[BEEF-vdW on rev-vdW-DF2 geometries] pristine (111) facet of Rh, ordered monolayer of the thiol C12H10S (R-SH → RS* + ½ H2, R = biphenyl-4-yl), 4.02 molecules per nm², 2 per cell (remark: this kind of calculation missed its lab check; such changes were mostly too negative): change in work function on coating = -1.61 eV
[optB88-vdW on rev-vdW-DF2 geometries] hydroxylated (1-102) surface of α-Al2O3, with 4.1 terminal and 4.1 bridging OH per square nanometre, ordered monolayer of the aminosilane C12H29NSi (O-H* + R-SiMe2(NMe2) → O-SiMe2R* + HNMe2, R = octyl), 2.74 molecules per nm², 2 per cell (remark: this kind of calculation missed its lab check; such changes were mostly too negative): change in work function on coating (the step in the vacuum level, with no band bending) = 0.18 eV
[rev-vdW-DF2] diamond(111), with one H on each top C atom, ordered monolayer of the alkene C20H40 (C-H* + R-CH=CH2 → C-CH2CH2R*, R = octadecyl), 4.56 molecules per nm², 1 per cell (remark: this kind of calculation missed its lab check; such changes were mostly too negative): change in work function on coating (the step in the vacuum level, with no band bending) = -0.45 eV
[BEEF-vdW on rev-vdW-DF2 geometries] bare GaN(10-10), ordered monolayer of the phosphonic acid C6H2F5O3P (R-PO(OH)2 → RPO3H* + H*, R = pentafluorophenyl, H* on a surface anion), 2.43 molecules per nm², 2 per cell (remark: this kind of calculation missed its lab check; such changes were mostly too negative; protons moved, so the layer isn't quite the equation's product): change in work function on coating (the step in the vacuum level, with no band bending) = 1.94 eV